Calculated properties

HfVS$_2$Te$_2$ (space group P2/m), Sb-for-Te substitution (Sb$_{\mathrm{Te}}$), 1/8 substitution
functional: rVV10
energy of substitution: 1.0 eV